When BaZnGe [P63/mmc] is calculated with r2SCAN, the absorptive part of the interband relative permittivity at 0.5 eV is 7.7, the absorptive part of the interband relative permittivity at 0.75 eV is 9.5, the absorptive part of the interband relative permittivity at 1 eV is 9.7, the absorptive part of the interband relative permittivity at 1.25 eV is 20, the absorptive part of the interband relative permittivity at 1.5 eV is 23 and the absorptive part of the interband relative permittivity at 2 eV is 13.
When MnPd6Sn [P4/mmm] is calculated with r2SCAN, the absorptive part of the interband relative permittivity at 0.5 eV is 64, the absorptive part of the interband relative permittivity at 0.75 eV is 44, the absorptive part of the interband relative permittivity at 1 eV is 35, the absorptive part of the interband relative permittivity at 1.25 eV is 29, the absorptive part of the interband relative permittivity at 1.5 eV is 26 and the absorptive part of the interband relative permittivity at 2 eV is 25.
When ScHfIr [Pnma] is calculated with r2SCAN, the absorptive part of the interband relative permittivity at 0.5 eV is 54, the absorptive part of the interband relative permittivity at 0.75 eV is 29, the absorptive part of the interband relative permittivity at 1 eV is 20, the absorptive part of the interband relative permittivity at 1.25 eV is 18, the absorptive part of the interband relative permittivity at 1.5 eV is 18 and the absorptive part of the interband relative permittivity at 2 eV is 17.
We ran r2SCAN on LaSc2Ga6 [P6/mmm, hexagonal] and found that its absorptive part of the interband relative permittivity at 3 eV is 17 and its absorptive part of the interband relative permittivity at 5 eV is 11.
We ran r2SCAN on Hf2RhIr [Cmcm, orthorhombic] and found that its absorptive part of the interband relative permittivity at 3 eV is 14 and its absorptive part of the interband relative permittivity at 5 eV is 14.
We ran r2SCAN on V6Mo5Pt [Immm, orthorhombic] and found that its absorptive part of the interband relative permittivity at 0.5 eV is 135, its absorptive part of the interband relative permittivity at 0.75 eV is 80, its absorptive part of the interband relative permittivity at 1 eV is 68, its absorptive part of the interband relative permittivity at 1.25 eV is 52, its absorptive part of the interband relative permittivity at 1.5 eV is 39 and its absorptive part of the interband relative permittivity at 2 eV is 29.
We ran r2SCAN on Sc4NiRu2Sn [R-3m, rhombohedral] and found that its absorptive part of the interband relative permittivity at 0.5 eV is 68, its absorptive part of the interband relative permittivity at 0.75 eV is 65, its absorptive part of the interband relative permittivity at 1 eV is 43, its absorptive part of the interband relative permittivity at 1.25 eV is 23, its absorptive part of the interband relative permittivity at 1.5 eV is 15 and its absorptive part of the interband relative permittivity at 2 eV is 11.
When YMgZnGa [F-43m, cubic] is calculated with r2SCAN, the absorptive part of the interband relative permittivity at 0.5 eV is 68, the absorptive part of the interband relative permittivity at 0.75 eV is 90, the absorptive part of the interband relative permittivity at 1 eV is 58, the absorptive part of the interband relative permittivity at 1.25 eV is 22, the absorptive part of the interband relative permittivity at 1.5 eV is 13 and the absorptive part of the interband relative permittivity at 2 eV is 26.
When Zr2PtGe [P21/m, monoclinic] is calculated with r2SCAN, the absorptive part of the interband relative permittivity at 3 eV is 13 and the absorptive part of the interband relative permittivity at 5 eV is 12.
We ran r2SCAN on NbWMo [I4mm, tetragonal] and found that its absorptive part of the interband relative permittivity at 3 eV is 22 and its absorptive part of the interband relative permittivity at 5 eV is 24.
When Hf2NbGe [P4/mmm, tetragonal] is calculated with r2SCAN, the absorptive part of the interband relative permittivity at 3 eV is 20 and the absorptive part of the interband relative permittivity at 5 eV is 10.
We ran r2SCAN+rVV10 on Cu3GaTe4 [R3m, rhombohedral] and found that its absorptive part of the interband relative permittivity at 3 eV is 4.6 and its absorptive part of the interband relative permittivity at 5 eV is 12.
We ran r2SCAN on Rh4SnGe3 [Pm, monoclinic] and found that its absorptive part of the interband relative permittivity at 0.5 eV is 21, its absorptive part of the interband relative permittivity at 0.75 eV is 12, its absorptive part of the interband relative permittivity at 1 eV is 11, its absorptive part of the interband relative permittivity at 1.25 eV is 14, its absorptive part of the interband relative permittivity at 1.5 eV is 18 and its absorptive part of the interband relative permittivity at 2 eV is 19.
When Y5Pd2Te2 [Cmce, orthorhombic] is calculated with r2SCAN+rVV10, the absorptive part of the interband relative permittivity at 0.5 eV is 38, the absorptive part of the interband relative permittivity at 0.75 eV is 32, the absorptive part of the interband relative permittivity at 1 eV is 33, the absorptive part of the interband relative permittivity at 1.25 eV is 20, the absorptive part of the interband relative permittivity at 1.5 eV is 15 and the absorptive part of the interband relative permittivity at 2 eV is 9.6.
We ran r2SCAN on Ca3Sn [P63/mmc] and found that its absorptive part of the interband relative permittivity at 3 eV is 9.0 and its absorptive part of the interband relative permittivity at 5 eV is 5.3.
We ran r2SCAN on HfNiIrZn [I-4m2] and found that its absorptive part of the interband relative permittivity at 0.5 eV is 24, its absorptive part of the interband relative permittivity at 0.75 eV is 33, its absorptive part of the interband relative permittivity at 1 eV is 31, its absorptive part of the interband relative permittivity at 1.25 eV is 27, its absorptive part of the interband relative permittivity at 1.5 eV is 25 and its absorptive part of the interband relative permittivity at 2 eV is 19.